Calculated properties

Task: estimate the r2SCAN on r2SCAN+rVV10 geometries result for a Ti atom (in I2Ti; bonded to 2 I, and to 2 O of the surface) of the adsorbed product of the step O-H* + O-TiI3* → (O)2TiI2* + HI (earlier: TiI4 binds at O-H and loses I as HI) on hydroxylated anatase TiO₂ (001) facet with 4.7 singly coordinated OH groups per nm² (areal coverage of 0.78 per square nanometer) (remark: the real surface's full reconstruction is left out; the product may have lower forms).
Answer: Bader charge of Ti (ground state) 1.98 e, Bader charge of Ti (with the core hole, counting its charge) 1.70 e and adsorbate's gain of Bader electrons with the core hole (which overstates the charge transfer) 0.57

Task: estimate the RPBE//rev-vdW-DF2 result for the reaction Pt(acac)2(g) + 3 HCHO(g) → Pt(s) + 3 C2H4(g) + 7 CO(g) + 4 H2(g) (acac: acetylacetonate) (remark: this method missed its lab check, putting depositions too far uphill).
Answer: electronic reaction energy 5.44 eV, reaction free energy with each gas at 1 bar (200 °C) -2.80 eV, reaction free energy with each gas at 1 bar (300 °C) -4.26 eV and reaction free energy with each gas at 1 bar (400 °C) -5.71 eV

Q: What does PBEsol ΔSCF on r2SCAN+rVV10 geometries give for a surface O atom (bonded to H and Ge, and to Zr of the adsorbate; 0.1 Å above the adsorbate-free surface's top heavy atom) beside the adsorbed product of the step O-H* + ZrCl4 → O-ZrCl3* + HCl on Ge(100)-2×1 surface saturated with H–Ge–Ge–OH dimers, all oriented the same way within a row (areal coverage of 0.78 per square nanometer) (remark: its lab check passed, but had no case like this; the product may have lower forms)?
A: The core-level O 1s binding energy (from the vacuum level of the adsorbate-free surface, calibrated to one measured line) is 536.88 eV.

Q: What does HSE06 ΔSCF on r2SCAN+rVV10 geometries give for a C atom (in a molecule with no bond to the surface; bonded to 2 H, C and Si) of intact adsorbed (3-aminopropyl)triethoxysilane on hydroxylated (0001) surface of α-Al₂O₃ with a bridging OH density of 15.3 nm⁻² (areal coverage of 0.73 per square nanometer) (remark: its lab check passed, but had no case like this)?
A: The core-level C 1s binding energy (from the vacuum level of the adsorbate-free surface, calibrated to one measured line) is 289.04 eV.

Task: estimate the PW6B95-D3(BJ)//ωB97X-D3(BJ) result for the reactant complex of the gas-phase abstraction Al(CH3CH(CH3)O)(CH3)2 + H → Al(CH3CH(CH3)O)(CH2)(CH3) + H2 (doublet) (remark: not checked against measurements).
Answer: enthalpy at 298 K relative to the separated reactants -36.1 kJ/mol

Q: What does r2SCAN with half a core hole give for an O atom (neighbours Ga at 1.85 Å (which has 4 O), Ga at 1.86 Å (4 O), Zn at 2.03 Å (4 O); 3.43 Å from the defect) at an O vacancy (charge 0; the missing O was bonded to 1 In, 1 Ga and 1 Zn; nearest metals In at 1.3 Å, Ga at 1.7 Å, Zn at 3.2 Å, In at 3.4 Å and Zn at 3.5 Å) in In-Ga-Zn oxide (amorphous, 1:2:1 metal atomic ratio) (broadened by 1 eV, energy scale aligned to the experimental peak of ZnO) (remark: not checked against measurements; a learned potential made the glass; includes a lasting rearrangement of the glass)?
A: The peak cross-section of the O K-edge absorption (1st of 2 peaks) is 1.15 Mb and the peak cross-section of the O K-edge absorption (2nd of 2 peaks) is 1.04 Mb.

Q: What does optB88-vdW//rev-vdW-DF2 give for the reaction 27 HfSi(s) + Hf(CH3O)(MeCp)2(CH3)(g) → 27/2 HfSi2(s) + 1/2 HfO2(s) + 14 HfC(s) + 10 H2(g) (remark: this method missed its lab check, putting depositions too far uphill)?
A: The electronic reaction energy is -9.36 eV, the reaction free energy with each gas at 1 bar (200 °C) is -16.67 eV, the reaction free energy with each gas at 1 bar (300 °C) is -17.63 eV and the reaction free energy with each gas at 1 bar (400 °C) is -18.65 eV.

Task: estimate the rev-vdW-DF2 result for Ir in place of one Pd atom 2.3 Å below the Pd(111) surface (remark: this method missed its lab check on pure metals).
Answer: substitution energy (Ir taken from solid Ir, Pd returned to solid Pd) 0.40 eV and segregation energy (from the like site 4.5 Å deep, negative if this site is favored) 0.03 eV

Task: estimate the r2SCAN+rVV10//rev-vdW-DF2 result for Al(CH₃)₂Cl* → Al(CH₃)Cl* + CH₃* on CH₃-precovered (7.5 nm⁻²) Al/Ni-terminated NiAl(110) (in-plane cell area 0.94 nm²) (remark: the same calculation in rev-vdW-DF2 missed its lab check on clean surfaces' barriers; the layer has a lower arrangement that the search missed; the barrier may be far too high, as the path may not begin at the reactant's lowest pose; the saddle has no imaginary mode on a rigid slab; the layer rearranges into a higher form than its reference, and a lower one may exist; it binds differently on the clean surface).
Answer: energy of the transition state less that on the clean surface, both relative to the gas 1.46 eV

Q: What does r2SCAN+rVV10 give for the etch step Br2(g) → Br (on 1 S) + Br (on 2 Zn) (Br2 breaking its Br-Br bond) on bare ZnS(110) of the F4̄3m zinc-blende polymorph (surface area of 1.22 nm² per cell) (remark: not checked against measurements; a lower path may exist)?
A: The activation barrier (from the adsorbed state) is 0.43 eV, the transition-state energy (relative to the separated reactants) is -0.44 eV and the reverse barrier is 0.03 eV.

Q: What does DD-r2SCAN give for the Se_{Si}–Fᵢ complex in silicon (net spin moment: 0 μB for charge +1, 1 μB for charge 0) (remark: it has rearranged away from the named sites)?
A: The mass-weighted displacement ΔQ between the charge states (+1/0) is 2.07 amu^½ Å and the largest displacement of an atom between the charge states (+1/0) is 0.39 Å.

Q: What does PBEsol with a finer k-mesh on r2SCAN+rVV10 geometries give for a shorted capacitor of polar (Pca21) HfO2 (111) between Ru(0001) electrodes (6 cation planes thick, hcp Ru strained to fit the film, abrupt single-domain model, polarization counted from cubic fluorite, polarized from bottom to top, with one O vacancy just above cation plane 1 from the bottom (by its place in the cubic fluorite), on a site that is threefold in the bulk, one per 45 Å², neutral cell) (remark: not checked against measurements; the vacancy moved to another sort of site, and these values are for that one)?
A: The vacancy formation energy (relative to O2 at 0 K, uncorrected) is 3.52 eV.